{"compound": "chalcopyrite CuTlSe2(110)", "system": "4.1 Å thick film", "method": "r2SCAN meta-GGA", "ionization potential (IP) [eV]": 4.99}
{"compound": "W2MoTe2S2Se2", "system": "ultrathin sheet", "method": "HSE06@PBE", "ionization potential (IP) [eV]": 5.20}
{"compound": "YNbO4", "space_group": "P2/c", "system": "(001) surface, 10.5 Å film", "method": "DFT (PBE)", "ionization potential (IP) [eV]": 6.94}
{"compound": "Hf2Se3S", "system": "ultrathin sheet", "method": "DFT-LDA", "ionization potential (IP) [eV]": 5.76}